Calculated properties

- amorphous SiO₂ with 4.1 OH/nm², reaction O-[C3H9Si]* + MoO2Br2 → O-MoO2Br* + [C3H9Si]Br at a full inhibitor layer of (dimethylamino)trimethylsilane (bound by SiMe3(NMe2) + H* → SiC3H9* + C2H7N; 2.8 per nm²), less one molecule per cell,, lateral cell area: 1.45 nm²: optB88-vdW//r²SCAN+rVV10 (remark: not checked against measurements; one patch of a glass that a learned potential made; the slab has a lower form) transition-state energy (relative to the separated reactants) 1.02 eV, activation barrier (from the adsorbed state) 1.71 eV, reaction energy (from the separated reactants to the adsorbed products) -0.27 eV, reaction energy (from the separated reactants to the separated products) 0.55 eV
- amorphous Al₂O₃ with 7.2 OH/nm², reaction Mo(cht)(CO)3 → Mo(cht)(CO)2* + CO (Mo(cht)(CO)3 = tricarbonyl(cycloheptatriene)molybdenum) at a full inhibitor layer of (dimethylamino)trimethylsilane (bound by SiMe3(NMe2) + H* → SiC3H9* + C2H7N; 2.7 per nm²), lateral cell area: 1.11 nm²: ωB97M-V//r²SCAN+rVV10 (remark: not checked against measurements; a spectator ligand has slipped on or left its metal; one patch of a glass that a learned potential made; the slab has a lower form) transition-state energy (relative to the separated reactants) 1.24 eV, activation barrier (from the adsorbed state) 2.13 eV, shift of the transition-state energy by the inhibitor (inhibited less uninhibited surface, each at its best site) 1.06 eV, reaction energy (from the separated reactants to the adsorbed products) 0.79 eV, reaction energy (from the separated reactants to the separated products) 0.80 eV
- amorphous Si3N4 with 4.3 NH2 and 4.3 NH per nm², reaction Mo(CO)6 → MoC6O6(NH2)* (in which the surface's Si-N bond parts, with what it took from the surface in brackets) at a full inhibitor layer of pivalic acid (bound by tBuCOOH + NH2* → C5H9O2* + NH3; 3.4 per nm²), less one molecule per cell,, 1.16 nm² cell: optB88-vdW//r²SCAN+rVV10 (remark: not checked against measurements; its edge-sharing tetrahedra may be unusually reactive; one patch of a glass that a learned potential made; the slab has a lower form) transition-state energy (relative to the separated reactants) 1.62 eV, activation barrier (from the adsorbed state) 2.43 eV, shift of the transition-state energy by the inhibitor (inhibited less uninhibited surface, each at its best site) 0.71 eV, reaction energy (from the separated reactants to the adsorbed products) 0.47 eV
- amorphous HfO2 with 6.7 OH per nm², reaction Hf(NMe2)4 → HfC8H24N4(H)* (in which the surface's O-H bond parts, with what it took from the surface in brackets; Hf(NMe2)4 = tetrakis(dimethylamido)hafnium) at a full inhibitor layer of 3-hexyne (bound by hexyne + H* → C6H11*; 2.5 per nm²), 1.19 nm² cell: HSE06-D3(BJ)//r²SCAN+rVV10 (remark: not checked against measurements; one patch of a glass that a learned potential made) transition-state energy (relative to the separated reactants) 0.43 eV, activation barrier (from the adsorbed state) 1.21 eV, shift of the transition-state energy by the inhibitor (inhibited less uninhibited surface, each at its best site) 2.90 eV
- bare Ru(0001) surface, reaction HfCl4 → HfCl3* + Cl* at a full inhibitor layer of (dimethylamino)trimethylsilane (bound by SiMe3(NMe2) → SiC5H14N* + ½ H2; 1.9 per nm²), less one molecule per cell,, lateral cell area: 1.57 nm²: rev-vdW-DF2//r²SCAN+rVV10 (remark: not checked against measurements) transition-state energy (relative to the separated reactants) -1.99 eV, activation barrier (from the adsorbed state) 0.68 eV, shift of the transition-state energy by the inhibitor (inhibited less uninhibited surface, each at its best site) 0.33 eV, reaction energy (from the separated reactants to the adsorbed products) -2.43 eV
- bare W(110) surface, reaction Zr(NMe2)4 → C8H23N4Zr* + H* (by C-H scission; Zr(NMe2)4 = tetrakis(dimethylamido)zirconium) at a full inhibitor layer of acetylacetone (enol) (bound by Hacac → C5H7O2* + ½ H2; 2.7 per nm²), less one molecule per cell,, lateral cell area: 1.48 nm²: r²SCAN+rVV10 (remark: not checked against measurements) transition-state energy (relative to the separated reactants) -0.63 eV, activation barrier (from the adsorbed state) 0.28 eV, shift of the transition-state energy by the inhibitor (inhibited less uninhibited surface, each at its best site) 3.15 eV, reaction energy (from the separated reactants to the adsorbed products) -1.76 eV
- bare Mo(110) surface, reaction MoO2Cl2 → MoO2Cl2* (between the inhibitors) at a full inhibitor layer of pivalic acid (bound by tBuCOOH → C5H9O* + O* + ½ H2; 2.6 per nm²), lateral cell area: 1.54 nm²: r²SCAN+rVV10 (remark: not checked against measurements; the inhibitors move aside, over an unknown barrier; the top may be a constrained point on the way into the layer) transition-state energy (relative to the separated reactants) -0.19 eV, activation barrier (from the adsorbed state) 0.29 eV
- bare Cu(111) surface, reaction Hf(NMe2)4 → C8H23HfN4* + H* (by C-H scission; Hf(NMe2)4 = tetrakis(dimethylamido)hafnium) at a full inhibitor layer of iodoethane (bound by EtI → C2H5* + I*; 2.7 per nm²), less one molecule per cell,, lateral cell area: 1.48 nm²: optB88-vdW//r²SCAN+rVV10 (remark: not checked against measurements; an unconfirmed saddle) transition-state energy (relative to the separated reactants) -0.45 eV, activation barrier (from the adsorbed state) 0.77 eV
- hydroxylated m-ZrO₂(-111) surface (4.5 bridging OH/nm²), reaction O-H* + Ru(tmm)(CO)3 → O-Ru(CO)3(tmm·H)* (Ru(tmm)(CO)3 = tricarbonyl(trimethylenemethane)ruthenium) at a full inhibitor layer of aniline (bound by aniline + OH* → C6H6N* + H2O; 2.3 per nm²), lateral cell area: 1.33 nm²: HSE06-D3(BJ)//r²SCAN+rVV10 (remark: not checked against measurements; from a constrained structure, not a true saddle; the true top may be higher) transition-state energy (relative to the separated reactants) 0.90 eV, activation barrier (from the adsorbed state) 1.80 eV, shift of the transition-state energy by the inhibitor (inhibited less uninhibited surface, each at its best site) 0.71 eV
- amorphous Si₂₈B₂₄N₅₄C₈H₁₀ cell representing SiBCN with 8 at.% H, reaction Si-N + HF → Si-F + H-N of one molecule with one Si-N bond, single typical site: bond length 1.78 Å, Si under attack with 4 N neighbors, departing N with 3 Si neighbors and angles to the bond of 111° and 122°: r²SCAN+rVV10 (remark: barely checked against measurements; the glass is a bond-switching model; this glass's gap and easiest reactions may be those of defects; probably about 0.2 eV too low, to judge by coupled cluster on molecules) transition-state energy (relative to the free gas and the empty glass) 0.85 eV, activation barrier (from the molecule's lowest state beside the bond) 1.37 eV
- amorphous SiOC (9 at.% C, no H, modeled as Si₄₂C₁₀O₆₄), reaction Si-O + H2O → Si-OH + H-O of one molecule with one Si-O bond, average of 3 typical bonds: rev-vdW-DF2 on r²SCAN+rVV10 geometries (remark: barely checked against measurements; the glass is a bond-switching model; probably about 0.2 eV too low, to judge by coupled cluster on molecules; at some sites the attacked bond doesn't fully break) transition-state energy (relative to the free gas and the empty glass) 1.50 eV